First-principles data

[r2SCAN] KNa3Zn2Ge2 (Pm): magnitude of e²qQ/h at the Zn site = 40.1 MHz, highest Zn NQR frequency = 12.0 MHz
[r2SCAN] Ca2LaNi9 (R-3m): 5d orbital population per La atom (occupied states) = 2.6, mean energy of the filled lanthanum 5d states measured from the Fermi level = -2.95 eV, 4f orbital population per La atom (occupied states) = 0.3, mean energy of the filled lanthanum 4f states measured from the Fermi level = -1.92 eV, 3d orbital population per Ni atom (occupied states) = 8.9, mean energy of the filled nickel 3d states measured from the Fermi level = -1.81 eV
[r2SCAN+rVV10] monoclinic Cs2Li2PaS4 (C2/m): convex hull distance ΔE_hull = 0.0 meV/atom, cohesive energy Ec = 4.39 eV per atom, crystallographic density Dx = 4.49 g/cm³, heat of formation with spin-orbit effects included = -1.722 eV per atom
[r2SCAN + spin-orbit coupling] trigonal RbNaPtH6 (P312): valence-band spin splitting = 140 meV, valence-band spin-splitting coefficient α = 0.47 eV Å, conduction-band spin splitting = 0.00 meV, conduction-band spin-splitting coefficient α = 0.06 eV Å
[r2SCAN+U] tetragonal CeMn2UO8 (I-4): 5d orbital population per Ce atom (occupied states) = 1.4, band center ε_5d − E_VBM of occupied Ce states = -3.69 eV, 4f orbital population per Ce atom (occupied states) = 0.8, band center ε_4f − E_VBM of occupied Ce states = -1.99 eV, 3d orbital population per Mn atom (occupied states) = 4.9, band center ε_3d − E_VBM of occupied Mn states = -3.57 eV
[r2SCAN+rVV10] tetragonal CaLa4S5 (I4/m): E_form = -2.44 eV per atom
[r2SCAN shifted to the HSE06 gap + spin-orbit coupling] orthorhombic AgIn2SbTe2 (Cmc21): computed energy difference ΔE (absorption onset minus band gap) = 0.06 eV, photon energy at which the direct absorption coefficient reaches 10 μm⁻¹ = 1.45 eV, coefficient of direct absorption for 589 nm light = 24 per μm, maximum theoretical PV efficiency for a 0.5-micrometer-thick absorber (direct absorption only) = 9.1 %
[r2SCAN shifted to the HSE06 gap] orthorhombic Na2Ge2S5 (Cmcm): photon energy at which the direct absorption coefficient reaches 1 μm⁻¹ = 3.88 eV, computed energy difference ΔE (absorption onset minus band gap) = 0.12 eV, photon energy at which the direct absorption coefficient reaches 10 μm⁻¹ = 4.25 eV, coefficient of direct absorption for 589 nm light = 0.00 per μm, maximum theoretical PV efficiency for a 0.5-micrometer-thick absorber (direct absorption only) = 0.1 %
[r2SCAN] hexagonal Zr6TiAs2 (P-62m): orbital-resolved DOS at EF for Zr 4d (eV⁻¹ per Zr atom) = 0.60, orbital-resolved DOS at EF for Ti 3d (eV⁻¹ per Ti atom) = 0.55, orbital-resolved DOS at EF for As 4s (eV⁻¹ per As atom) = 0.004, orbital-resolved DOS at EF for As 4p (eV⁻¹ per As atom) = 0.070
[r2SCAN] rhombohedral Ti3Rh4Au (R-3m): CIELAB lightness = 78, CIE a* = -1, CIE b* = -5, CIELAB chroma C* = 5
[r2SCAN] cubic perovskite rubidium lead fluoride: density of states effective mass for electrons = 2.6 m_0, effective conduction band density of states (300 K) = 1e+20 per cm³, energy separation between the two lowest conduction bands = 0.00 eV, hole effective mass = 0.38 m_0, hole DOS effective mass = 0.37 m_0, effective density of states in the valence band at 300 K = 5.5e+18 per cm³
[r2SCAN] Ni2Ru2Ir5 (P-1): C_abs/V of a small sphere in water (400–700 nm) = 7.1 μm²/μm³, C_abs/V of a small sphere in water (700–1350 nm) = 1.6 μm²/μm³